Calculations on the (11-20) surface plane of AgCu (P3m1, No. 156) (8.2 Å film) with r²SCAN (remark: doubtful: it includes the strain energy of another functional's geometry) yield a surface formation energy of 1.1 J/m^2.
Calculations on the (100) surface plane of AlSnN₂Br (I-4m2, No. 119) (7.4 Å film) with LDA (remark: doubtful: it includes the strain energy of another functional's geometry) yield a surface formation energy of 0.9 J/m^2.
Calculations on the (111) surface plane of TaRu₃ (Pm-3m, No. 221) (8.9 Å film) with PBE (remark: doubtful: it includes the strain energy of another functional's geometry) yield a surface formation energy of 2.3 J/m^2.
Calculations on the (010) surface plane of HfWO₄ (Cmmm, No. 65) (7.0 Å film) with LDA (remark: doubtful: it includes the strain energy of another functional's geometry) yield a surface formation energy of 1.1 J/m^2.
Calculations on the (010) surface plane of NbWSi₄ (P2₁/m, No. 11) (9.1 Å film) with PBE (remark: doubtful: it includes the strain energy of another functional's geometry) yield a surface formation energy of 2.1 J/m^2.
Calculations on the (10-10) surface plane of hexagonal Laves phase zirconium dialuminide (13.7 Å film) with r²SCAN yield a surface formation energy of 1.8 J/m^2.
Calculations on the (010) surface plane of Ag₂Ni₃Sn₂ (Cm, No. 8) (4.0 Å film) with LDA (remark: doubtful: it includes the strain energy of another functional's geometry) yield a surface formation energy of 1.3 J/m^2.
With PET-OMAD-S (machine-learned potential), we obtain for the (11-20) surface plane of ordered Cd₀.₅Mg₀.₅S (P3m1, No. 156) (6.1 Å film) a surface formation energy of 0.5 J/m^2.
With r²SCAN, we obtain for the (110) surface of B2 PdAl (Pm-3m) (10.9 Å film) (remark: doubtful: it includes the strain energy of another functional's geometry) a surface formation energy of 1.3 J/m^2.
With LDA, we obtain for the (100) surface plane of beta-gallia (C2/m, No. 12) (18.2 Å film) (remark: doubtful: it includes the strain energy of another functional's geometry) a surface formation energy of 0.8 J/m^2.
With r²SCAN, we obtain for the (001) surface plane of orthorhombic platinum monosilicide (9.0 Å film) (remark: doubtful: it includes the strain energy of another functional's geometry) a surface formation energy of 1.6 J/m^2.
Calculations on the (110) surface plane of Cs₂HfCl₆ (cesium hexachlorohafnate) (Fm-3m, No. 225) (10.9 Å film) with r²SCAN (remark: doubtful: it includes the strain energy of another functional's geometry) yield a surface formation energy of 0.1 J/m^2.
Calculations on the (110) surface plane of L21 MnAu₂Al (4.4 Å film) with MACE-MPA-0 (machine-learned potential) yield a surface formation energy of 0.8 J/m^2.
Calculations on the (100) surface plane of tetragonal zirconium trialuminide (6.0 Å film) with PBEsol yield a surface formation energy of 1.9 J/m^2.
With PBE, we obtain for the (001) surface plane of NiCu₄ (C2/m, No. 12) (10.9 Å film) a surface formation energy of 1.6 J/m^2.
Calculations on the (100) surface plane of Co₃Pd (Imm2, No. 44) (5.1 Å film) with r²SCAN (remark: doubtful: it includes the strain energy of another functional's geometry) yield a surface formation energy of 2.1 J/m^2.
With PET-OMAD-S (machine-learned potential), we obtain for the (11-20) surface of InAlSb2 (R3m) (9.1 Å film) a surface formation energy of 0.5 J/m^2.
Calculations on the (10-11) surface plane of Li₂ZrN₂ (lithium zirconium nitride) (P-3m1, No. 164) (5.0 Å film) with PBE (remark: doubtful: it includes the strain energy of another functional's geometry) yield a surface formation energy of 1.2 J/m^2.
Calculations on the (110) surface of Ta3MoCo2 (Fmm2) (8.5 Å film) with SevenNet-l3i5 (machine-learned potential) yield a surface formation energy of 2.2 J/m^2.
Calculations on the (001) surface plane of Ag₂CuAl₂ (C2/m, No. 12) (13.9 Å film) with PBE+D3(BJ) (remark: doubtful: it includes the strain energy of another functional's geometry) yield a surface formation energy of 1.5 J/m^2.
With PBEsol, we obtain for the (11-20) surface plane of ordered AlP₀.₅Sb₀.₅ (R3m, No. 160) (14.4 Å film) a surface formation energy of 0.6 J/m^2.
Calculations on the (110) surface plane of TiNbRu₂ (P4/mmm, No. 123) (6.5 Å film) with PBE (remark: doubtful: it includes the strain energy of another functional's geometry) yield a surface formation energy of 2.2 J/m^2.
Calculations on the (311) surface plane of cubic strontium difluoride (Fm-3m, No. 225) (10.6 Å film) with WC yield a surface formation energy of 1.1 J/m^2. As measured, SrF2 (fluorite, Fm-3m) has a surface energy of 0.356 J/m² (controlled cleavage).
Calculations on the (0001) surface of corundum-type In2O3 (R-3c) (9.6 Å film) with MACE-MPA-0 (machine-learned potential) yield a surface formation energy of 1.1 J/m^2.
Calculations on the (0001) surface of C40 CrSi2 (P6222) (4.2 Å film) with PBE (remark: doubtful) yield a surface formation energy of 1.9 J/m^2.
With PET-OMat-S (machine-learned potential), we obtain for the (110) surface plane of ordered Zr₀.₅Ti₀.₅S (P4mm, No. 99) (4.9 Å film) a surface formation energy of 0.4 J/m^2.
Calculations on the (11-20) surface plane of ordered CuTe₀.₅Se₀.₅ (P-6m2, No. 187) (8.1 Å film) with PBEsol (remark: doubtful: it includes the strain energy of another functional's geometry) yield a surface formation energy of 0.7 J/m^2.
With PBEsol, we obtain for the (10-10) surface plane of CoNi (R-3m, No. 166) (4.2 Å film) a surface formation energy of 2.8 J/m^2.
With PBEsol, we obtain for the (100) surface of AgIn (C2/m) (9.6 Å film) (remark: doubtful: the cells may differ in a second way, such as a distortion that only some of them made, so their differences needn't come from the stated change) a surface formation energy of 0.6 J/m^2.
Calculations on the (11-20) surface plane of ordered ZnSe₀.₅Te₀.₅ (P3m1, No. 156) (6.3 Å film) with r²SCAN yield a surface formation energy of 0.3 J/m^2.
With RPBE, we obtain for the (010) surface plane of ordered W₀.₅Mo₀.₅ (Cmmm, No. 65) (11.1 Å film) (remark: doubtful: it includes the strain energy of another functional's geometry) a surface formation energy of 2.9 J/m^2.
With PW91, we obtain for the (110) surface plane of RuIrNiCu (Pmm2, No. 25) (8.7 Å film) (remark: doubtful: it includes the strain energy of another functional's geometry) a surface formation energy of 2.0 J/m^2.